[DFT (PBEsol)] TiTaNbCo9 (P4mm, tetragonal), +3% biaxial strain in the (110) plane: perpendicular strain ε⊥ along the (110) normal = -1.718 %
[r2SCAN meta-GGA] PbTi2SnO6 (P4mm, tetragonal), -0.75% biaxial strain in the (110) plane: perpendicular strain ε⊥ along the (110) normal = 0.577 %
[DFT (PBE)] Na2Ti2Sb2O (I4/mmm), +1.2% biaxial strain in the (110) plane: perpendicular strain ε⊥ along the (110) normal = -0.938 %
[DFT-LDA] ordered PbS0.6Te0.4 (I4/mmm, tetragonal), +1.5% biaxial strain in the (110) plane: perpendicular strain ε⊥ along the (110) normal = -0.245 %